Simulation summary

crystal; space group; system; theory; c-axis lattice thermal conductivity at 150 K from the Boltzmann transport equation with r2SCAN+U [W/(m K)]
V₂WO₈; #19; temperature: 150; r2SCAN+U; 1.41